First-principles data

formula & symmetry & case & method & remark & result \\
\hline
hydroxylated monoclinic HfO2(-111), with 2.3 terminal OH and 2.3 bridging OH per nm² & - & surface O atom (bonded to 3 Hf, and to Zr of the adsorbate; 1.3 Å below the adsorbate-free surface's top heavy atom) beside the adsorbed product of the step O-H* + Zr(NMe2)4 → O-Zr(NMe2)3* + HNMe2, coverage 0.76 per nm² & r²SCAN on r²SCAN+rVV10 geometries & the product may have lower forms & Bader charge on O in the ground state -1.37 e; Bader charge of O with the core hole (hole charge included) -0.84 e \\
low-density amorphous structure of InGaZnO4 at 5.24 grams per cubic centimetre & - & O atom (bonded to 1 In and 2 Ga; 2.62 Å from the defect) at an O vacancy holding one H (charge -1; as H on metal; the missing O was bonded to 1 In, 1 Ga and 1 Zn; nearest metals Ga at 1.8 Å, Zn at 2.1 Å, In at 2.3 Å, Zn at 2.9 Å and Zn at 3.2 Å) & r²SCAN & not checked against measurements; a learned potential made the glass; it may ionize in a larger cell; metals trap two of the electrons, and in HSE06 such forms are almost never as stable as charge +1; without the cell's charged background, about 0.2 eV higher per unit of positive charge; with the core hole its sign may differ & initial-state O 1s core-level binding energy shift relative to the O average in the defect-free film 0.52 eV; initial-state ΔBE(O 1s) vs. the same atom without the defect -0.14 eV \\
α-quartz SiO2(0001) with a geminal silanol density of 9.7 nm⁻², after 6.3 nm⁻² of surface OH was swapped for F & - & reaction OH(surface) + 1/2 F2(g) → F(surface) + 1/2 O2(g) + 1/2 H2(g), 1.44 nm² cell & HSE06//r²SCAN+rVV10 & not checked against measurements & average reaction energy from zero to this coverage -0.51 eV \\
L12 NbRu3 & #221 & r2SCAN structure & HSE06 + Boltzmann transport with a constant mean free path & not checked against measurements & transverse Lorentz-force magnetoresistance Δρ/ρ (mean over three axes, B × MFP = 100 T nm) 0.66 %; transverse Lorentz-force magnetoresistance Δρ/ρ (mean over three axes, B × MFP = 1000 T nm) 19 %; three-axis-averaged longitudinal orbital magnetoresistance at Bλ = 100 T·nm 0.32 %; three-axis-averaged longitudinal orbital magnetoresistance at Bλ = 1000 T·nm 5.6 % \\
a-InGaZnO (In:Ga:Zn = 3:1:2) & - & In atom (bonded to 5 O; 3.87 Å from the defect) at an O vacancy (charge 0; the missing O was bonded to 3 In; nearest metals In at 1.8 Å, In at 1.8 Å, In at 2.1 Å, Ga at 3.6 Å and Zn at 3.7 Å) & r²SCAN & not checked against measurements; a learned potential made the glass; with the core hole its sign may differ & initial-state In 1s core-level binding energy shift relative to the In average in the defect-free film -0.31 eV; initial-state ΔBE(In 1s) vs. the same atom without the defect -0.01 eV \\
bare Ru(0001) surface & - & reaction Hf(NEtMe)4 → C12H31HfN4* + H* (by C-H scission; Hf(NEtMe)4 = tetrakis(ethylmethylamido)hafnium) at a full inhibitor layer of aniline (bound by aniline → C6H6N* + ½ H2; 1.9 per nm²), 1.57 nm² cell, gas at 10 Pa & transition-state theory on r²SCAN+rVV10 & not checked against measurements; with estimated vibrations & log10 of the frequency factor for reaction of the adsorbed molecule in s⁻¹ at 250 °C 9.7; log10 of the rate constant from the adsorbed state in s⁻¹ at 250 °C 3.8 \\
the reaction SiIOH* → SiOH* + I* on Si-terminated tetragonal WSi2(112) & - & - & harmonic transition-state theory on r²SCAN+rVV10//rev-vdW-DF2 & the same calculation in rev-vdW-DF2 missed its lab check on barriers; a lower minimum than the products' lies just after the saddle & log10 kb (s⁻¹ per site, unit coverages) at 300 °C 8.5 \\
gaseous AlH(CH3)I & - & 10 Pa in 100 Pa of N2 & unimolecular rate theory on PBE0-D3(BJ) & the same calculation in ωB97M-V missed its lab check on main-group rates; faster routes may be missing & log10 k_uni (k_uni in s⁻¹, summed over all one-step decomposition channels) at 100 °C -21.2; log10 k_uni (k_uni in s⁻¹, summed over all one-step decomposition channels) at 200 °C -13.7; log10 k_uni (k_uni in s⁻¹, summed over all one-step decomposition channels) at 300 °C -9.1; log10 k_uni (k_uni in s⁻¹, summed over all one-step decomposition channels) at 400 °C -5.8; temperature at which the overall one-step unimolecular dissociation rate reaches 0.01 s⁻¹ 575 °C \\
hydrogenated amorphous silicon carbide (SiC:H) with 42% H (modelled as Si40C44H60) & - & reaction Si-CH3 + HF → Si-F + CH4 of one molecule with one Si-CH3 bond, lowest found in a search over such bonds & PBE0-D3(BJ) on r²SCAN+rVV10 geometries & barely checked against measurements; the glass is a bond-switching model; probably about 0.2 eV too low, to judge by coupled cluster on molecules & transition state energy ETS (referenced to the free gas and pristine glass) 1.26 eV \\
InMe3 adsorbed on hydroxylated wurtzite ZnO(0001), with 5.6 bridging OH per nm² & - & coverage 0.92 per nm², intact & r²SCAN+rVV10 & the slab has an unscreened polarization field; at best metastable, as a reacted form is lower in r2SCAN+rVV10; a bond of the surface opens & shortest In_ads–O_surf bond distance 2.18 Å; largest change in In–C bond distance upon adsorption 0.067 Å \\
[Ag(C2H2N3)(H2O)] species in an aqueous medium & - & linear, singlet, ligand bound by 1 ring N; ligand, in any protonation state: 1,2,4-triazole & B3LYP-D4/C-PCM with no outer waters & - & Ag-N(ring) coordination bond length 2.077 Å; length of the Ag–O(aqua) bond 2.173 Å \\
the reaction BCl* → B* + Cl* on Ni(111) & - & - & harmonic transition-state theory on rev-vdW-DF2 & this method missed its lab check on barriers & log10 of the forward rate constant in s⁻¹ at 200 °C -0.5; log10 of the forward rate constant in s⁻¹ at 300 °C 1.7; log10 of the forward rate constant in s⁻¹ at 400 °C 3.3; log10 kb (s⁻¹ per site, unit coverages) at 300 °C 6.4 \\
missing O atom near the interface of noncrystalline Al2O3 with the β-Ga2O3(-201) surface & - & 1.4 Å into the amorphous Al2O3 from interface 1, total charge +1, reaction: H in the O vacancy → the vacancy + H on a nearby anion & HSE06 & one path at one site in one model; the products have a lower arrangement; not checked against measurements & backward barrier 0.95 eV; EFS − EIS 1.88 eV \\
a (111) superlattice of perovskite SrTiO3 and CaTiO3 & - & 2 and 2 cation planes in turn, stress-free, space group P1, pseudocubic axes a ≤ b ≤ c & r²SCAN+rVV10 & not checked against measurements & unit-cell dimension a 3.849 Å; b-axis length 3.858 Å; cell length c 3.858 Å; volume per f.u. 57.28 Å3; ⟨B–X–B⟩ angle (B = octahedral cation, X = bridging anion) 161.8 deg; maximum angular distortion of the unit cell from 90° 0.1 deg \\
YZn12 & #139 & r2SCAN structure & HSE06 + Boltzmann transport with a constant relaxation time & the same calculation in r2SCAN missed its lab check on Hall coefficients for a constant mean free path; the mean Hall coefficient's sign depends on the scattering that is assumed & weak-field ordinary Hall coefficient at 295 K with the magnetic field along the a axis -2.26 ×10⁻¹⁰ m³/C; normal Hall coefficient at 295 K in a weak magnetic field parallel to c (negative for n-type conduction) 0.797 ×10⁻¹⁰ m³/C; ordinary Hall coefficient R0 in the weak-field limit at 295 K, averaged over directions (negative for electron-like carriers) -1.24 ×10⁻¹⁰ m³/C \\
a-InGaZnO (In:Ga:Zn = 2:1:1) & - & Ga atom (bonded to 4 O; 2.74 Å from the defect) at an O vacancy holding one H (charge +1; as H on metal; the missing O was bonded to 1 In and 2 Ga; nearest metals In at 1.9 Å, Ga at 2.4 Å, Ga at 2.7 Å, Zn at 3.2 Å and Zn at 3.3 Å) & r²SCAN & not checked against measurements; a learned potential made the glass; without the cell's charged background, about 0.2 eV higher per unit of positive charge; with the core hole its sign may differ & initial-state Ga 1s core-level binding energy shift relative to the Ga average in the defect-free film -0.09 eV; initial-state ΔBE(Ga 1s) vs. the same atom without the defect 0.06 eV \\